Cd2SeSO8 (Pm, No. 6) by PBE0@PBE → computed energy gap 4.81 eV
VWSi4 (Cmmm), (010) surface, 3.9 Å film by DFT-PBE → work function 4.47 eV
Na2Li4InSb (R-3m), (10-10) surface, 6.9 Å film by MACE-MPA-0 (machine-learned potential) → γ_surf 0.51 J m-2
CuNiCo (Imm2, No. 44), (100) facet, 4.9 Å thick film by DFT-PBEsol → electronic DOS in a window of about ±0.2 eV centered on the Fermi energy 1.331 states/eV per atom, DOS spin polarization near EF -77.67 %, maximum site-projected spin moment 1.850 μ_B
La4Sb3 (I-43d) by DFT-PBEsol → electronic DOS in a window of about ±0.4 eV centered on the Fermi energy 0.909 states/eV per atom
Al2CaSi2 (P-3m1, No. 164) by DFT-PBE → electronic DOS in a window of about ±0.2 eV centered on the Fermi energy 0.133 states/eV per atom
Al2GaP3 (Imm2, No. 44), (010) facet, 5.8 Å thick film by DFT-PBE → computed energy gap 0.54 eV
rock-salt ZrN (Fm-3m), B substituting for N, 1 in 16 by DFT (LDA) → electronic DOS in a window of about ±0.4 eV centered on the Fermi energy 0.320 states/eV per atom
Al2GaYN4 (C2/m, No. 12), (010) facet, 4.6 Å thick film by DFT (r2SCAN) → ⟨dNN⟩ 2.004 Å, slab thickness between the outermost nuclei 3.411 Å, shortest interatomic distance 1.889 Å
InAlPSb (R3m), Te substituting for Sb, 1 in 7 by DFT-PBE → unit-cell edge length a 4.280 Å, lattice parameter c 21.35 Å, average of the 4 shortest interatomic distances from the doping site 2.833 Å, volumetric strain based on volume per atom 0.704 %
TiHfSi4 (Amm2, No. 38), V_Si^{×} defect (site 1 of 4), supercell size: 30 atoms, reference: pure elements by PET-OMAD-S (machine-learned potential) → formation enthalpy 1.02 eV
Al2GaPAs2 (Imm2, No. 44), (010) facet, 18.0 Å thick film by DFT-PBE → conduction band minimum below the vacuum level 4.21 eV
OsO2 (P42/mnm), N substituting for O, 1 in 16 by DFT-PBEsol → unit-cell edge length a 4.522 Å, lattice parameter c 3.132 Å, average of the 3 shortest interatomic distances from the doping site 1.939 Å, volumetric strain based on volume per atom 0.346 %
ZrHfO4 (I4_1/a, No. 88), (110) facet, 7.2 Å thick film by DFT-PBE → conduction band minimum below the vacuum level 2.34 eV
TiSi2-type TiGe2, (010) facet, 10.7 Å thick film by rSCAN (remark: doubtful: it includes the strain energy of another functional's geometry) → γ_surf 1.33 J m-2
Ga2SrH2 (P-3m1, No. 164), (11-20) facet, 6.7 Å thick film by MS2 → computed energy gap 0.00 eV